DFT results

Formula & Space group & Case & Method & Remark & Result \\
\hline
B-tantala & - & Ir-for-Ta substitution (IrTa), 1 in every 8 substituted & DFT-LDA & - & net spin moment of the cell 2 μB; largest spin moment on one atom 0.935 μB \\
Sn$_4$Cd$_3$ZnAs$_6$Sb$_2$ & No. 1 & - & PBEsol+D3 & doubtful: it includes the strain energy of another functional's geometry & energy of formation -0.03 eV/atom \\
Ga$_4$Ca$_3$Sr$_3$P$_8$ & No. 5 & - & HSE06 hybrid DFT & - & energy of formation -0.97 eV/atom \\
Zn$_4$HgS$_3$Se$_2$ & No. 44 & - & DFT-LDA & - & mean electron mass 0.10 m_e \\
BiNiSe & - & (001)-cut slab, with a thickness of about 9 Å & r2SCAN meta-GGA & - & calculated band gap 0.00 eV \\
Ga$_4$AuPtRh$_8$Fe$_2$ & No. 139 & - & DFT (PBEsol) & - & density of states within about 0.4 eV of the Fermi level 0.803 states/eV per atom; spin polarisation near the Fermi level 7.11 %; shear modulus (Hill average) 73.39 GPa; Young's modulus (Hill average) 198.6 GPa; highest zone-centre vibration of the computed cell 260.4 cm⁻¹; largest spin moment on one atom 3.056 μB \\
BeMgGe$_2$P$_4$ & No. 82 & - & PET-OMat-S (machine-learned potential) & - & energy of formation -0.26 eV/atom \\
(110)-oriented GaIn$_2$As$_3$ surface & No. 20 & 5.7 Å thick layer & r2SCAN-L & - & calculated smallest direct gap 0.875 eV \\